Simulation summary

crystal & symmetry & system & method & remark & result \\
\hline
Al2Te2S3 & C2/m & - & r2SCAN+D3(BJ) & - & volume per atom 26 Å^3/atom \\
La$_{2}$IrPd & P4/mmm & (110) surface plane, 7.6 Å film & HSEsol & doubtful: it includes the strain energy of another functional's geometry & surface energy γ 1.0 J m-2 \\